DFT results

Q: What does DFT (r2SCAN) give for Al and Ga on each other's sites in Ag3Ga2AlSe6 (space group I-4) (charge: 0)?
A: The antisite pair formation energy (nearby sites) is -0.02 eV.

Task: estimate the r2SCAN+U result for the interchange of one Mn atom and one Si atom in pyroxmangite (MnSiO₃) (charge: 0) (remark: ends as another defect, in which an exchanged atom lies far from the site that it was given).
Answer: antisite pair formation energy (nearby sites) 1.18 eV

Q: What does DFT (r2SCAN) give for Ag and Sr on each other's sites in SrAg2V4O12 (space group P4/nbm) (charge: 0)?
A: The antisite pair formation energy (nearby sites) is 1.09 eV.

Q: What does DFT (r2SCAN) give for the interchange of one Co atom and one Sn atom in shandite-type Sn₂Co₃S₂ (charge: 0)?
A: The antisite pair formation energy (nearby sites) is 4.15 eV.

Q: What does DFT (r2SCAN) give for the interchange of one S atom and one Zn atom in ZnS₂ (space group Pa3̄) (charge: 0)?
A: The antisite pair formation energy (nearby sites) is 4.35 eV.

Q: What does DFT (r2SCAN) give for Pt and V on each other's sites in B19 VPt (space group Pmma) (charge: 0)?
A: The antisite pair formation energy (nearby sites) is 2.01 eV.

Q: What does DFT (r2SCAN) give for the interchange of one Ga atom and one Mn atom in Ga₃Mn (space group P4₂/mnm) (charge: 0)?
A: The antisite pair formation energy (nearby sites) is 1.74 eV.

Q: What does DFT (r2SCAN) give for the interchange of one B atom and one Rh atom in RhYB₄ (space group Pbam) (charge: 0)?
A: The antisite pair formation energy (nearby sites) is 2.83 eV.

Task: estimate the DFT (r2SCAN) result for Sn and Sr on each other's sites in Ruddlesden-Popper Sr2SnO4 (space group I4/mmm) (charge: 0).
Answer: antisite pair formation energy (nearby sites) 4.50 eV

Q: What does DFT (r2SCAN) give for the interchange of one In atom and one Ti atom in InTi₂C MAX phase (charge: 0)?
A: The antisite pair formation energy (nearby sites) is 4.70 eV.

Task: estimate the DFT (r2SCAN) result for the interchange of one Cu atom and one Pt atom in Cu₅Pt₂ (space group C2/m) (charge: 0).
Answer: antisite pair formation energy (nearby sites) -0.08 eV

Task: estimate the DFT (r2SCAN) result for the interchange of one F atom and one S atom in ErSF (space group P4/nmm) (charge: 0).
Answer: antisite pair formation energy (nearby sites) 2.32 eV

Q: What does r2SCAN+rVV10 give for the interchange of one Bi atom and one Ge atom in Bi₂GeTe₄ (space group R3̄m) (charge: 0)?
A: The antisite pair formation energy (nearby sites) is 0.14 eV.

Q: What does DFT (r2SCAN) give for the interchange of one N atom and one Se atom in Ce₂N₂Se (space group P3̄m1) (charge: 0) (remark: ends as another defect, in which an exchanged atom lies far from the site that it was given)?
A: The antisite pair formation energy (nearby sites) is 4.01 eV.

Q: What does DFT (r2SCAN) give for Ag and Cd on each other's sites in Ag4CdGe2S7 (space group Cc) (charge: 0)?
A: The antisite pair formation energy (nearby sites) is 0.01 eV.

Task: estimate the DFT (r2SCAN) result for the interchange of one Pt atom and one Tm atom in PtTm₂ (space group Pnma) (charge: 0).
Answer: antisite pair formation energy (nearby sites) 3.19 eV

Q: What does DFT (r2SCAN) give for the interchange of one Cu atom and one Sn atom in Sn₂Cu₂Sr (space group C2/m) (charge: 0)?
A: The antisite pair formation energy (nearby sites) is 1.21 eV.

Q: What does r2SCAN+rVV10 give for the interchange of one W atom and one Zn atom in WZnO₄ (space group C2/c) (charge: 0)?
A: The antisite pair formation energy (nearby sites) is 2.56 eV.

Task: estimate the DFT (r2SCAN) result for the interchange of one As atom and one Cu atom in Cu₃AsS₄ (space group I4̄2m) (charge: 0).
Answer: antisite pair formation energy (nearby sites) 1.66 eV

Task: estimate the DFT (r2SCAN) result for the interchange of one Hf atom and one Zn atom in ZnHf₂ (space group I4/mmm) (charge: 0).
Answer: antisite pair formation energy (nearby sites) 1.91 eV

Q: What does DFT (r2SCAN) give for the interchange of one O atom and one S atom in Bi₂O₆S (space group C2/c) (charge: 0) (remark: ends as another defect, in which an exchanged atom lies far from the site that it was given)?
A: The antisite pair formation energy (nearby sites) is 11.21 eV.

Task: estimate the DFT (r2SCAN) result for Si and Ti on each other's sites in Ti7SiN8 (space group Fm-3m) (charge: 0).
Answer: antisite pair formation energy (nearby sites) -1.24 eV

Q: What does r2SCAN+rVV10 give for the interchange of one Cu atom and one V atom in VCuRb₂S₄ (space group Fddd) (charge: 0)?
A: The antisite pair formation energy (nearby sites) is 2.35 eV.

Task: estimate the r2SCAN+rVV10 result for the interchange of one Ge atom and one Sb atom in Ge₂Sb₂Se₅ (space group P3̄m1) (charge: 0).
Answer: antisite pair formation energy (nearby sites) 0.03 eV